Simulation summary

1. SrCdSi [No. 194]: WC heat of formation -0.4 eV per atom
2. Sr3Ga2O6 [I4/mmm]: r2SCANh theoretical band-gap energy 2.6 eV